Simulation summary

When In3AuBi4 (I-42m) is calculated with PET-OMAD-S (machine-learned potential), the bulk modulus K is 39 GPa. When SrPdRuGe2 (I-4m2) is calculated with HSE06, the bulk modulus K is 89 GPa. We ran PET-MAD-S 1.6 (machine-learned potential) on ordered PtS₁.₇₅Te₀.₂₅ (R3m, no. 160) and found that its bulk modulus K is 50 GPa. When B2 La1 Ru2 (Fddd, no. 70) is calculated with HSE06, the bulk modulus K is 184 GPa. When Al3 Ni2 Sr1 (P6/mmm, no. 191) is calculated with PBEsol, the bulk modulus K is 94 GPa. We ran MACE-MPA-0 (machine-learned potential) on K2NaBi (F-43m) and found that its bulk modulus K is 16 GPa. We ran PBEsol on Cl4 Cu2 Fe1 (I-42m, no. 121) and found that its bulk modulus K is 24 GPa. When Ag6 As1 P1 S8 (Pm, no. 6) is calculated with PBEsol, the bulk modulus K is 58 GPa.